DFT results

We ran HSE06 on r2SCAN geometries on a Zn atom (bonded to 4 O; to 5 O without the defect; 2.49 Å from the defect) at an O vacancy (charge 0; the missing O was bonded to 1 In, 1 Ga and 2 Zn; nearest metals Ga at 1.5 Å, Zn at 1.5 Å, In at 2.2 Å, Zn at 2.5 Å and Zn at 3.6 Å) in amorphous InGaZnO4 (cooled at 3 K/ps) (remark: such values missed their lab check; a learned potential made the glass) and found that its ⁶⁷Zn NMR quadrupolar coupling parameter C_Q is 19.1 MHz.